Computed values

amorphous Si2N2O surface terminated with 1.7 NH2, 3.4 OH and 3.4 NH groups per nm², SnCl4 adsorbed, 1.18 nm² supercell; r2SCAN+rVV10 (remark: one patch of a glass that a learned potential made; the slab has a lower form); Δμ per cell on adsorption (positive for positive end outward) -0.93 e Å; ZPE correction to E_ads 0.10 eV; entropy of adsorption in the harmonic approximation at 250 °C and 1 bar -200 J/(mol K)
wurtzite Al0.67Sc0.33N co-doped with Be on 4.17% of cation sites and O on 4.17% of anion sites, zero stress, one Al30Sc16Be2N46O2 SQS supercell, coherent switching path through the planar layered-hexagonal structure; r2SCAN+rVV10 (remark: this method missed its lab check; real films switch at far lower fields); forward-switching intrinsic Ec, from the steepest gradient of the energy–polarization path 12.0 MV/cm; Ec (intrinsic, max. path slope, backward) 13.1 MV/cm
alpha-quartz O2Si (P3221, trigonal), complex formed by Si-site C and H in an interstitial position (C(Si)–H(i)), charge 0, spin 1/2, about C1 symmetry, nucleus: O with 1 C at 1.33 Å and 1 Si at 1.60 Å, 1.33 Å from the atom with the most spin; r2SCAN on HSE06 geometries (remark: this charge is never the stable one); quadrupolar coupling constant χ of oxygen-17 -10.2 MHz; ∫(ρ↑ − ρ↓) dV over the atom's Voronoi cell 0.087 electrons
SiH3(a) → SiH2(a) + H(a) step on the C49-TiSi2(021) slab terminated by Si (bulk cell with a < c < b); harmonic transition-state theory on RPBE//rev-vdW-DF2; log10 of the rate constant of the forward reaction in s⁻¹ at 200 °C 7.4; log10 of the rate constant of the forward reaction in s⁻¹ at 300 °C 8.4; log10 of the rate constant of the forward reaction in s⁻¹ at 400 °C 9.1; log10 of the reverse reaction rate per site in s⁻¹ at unit coverages and 300 °C 8.7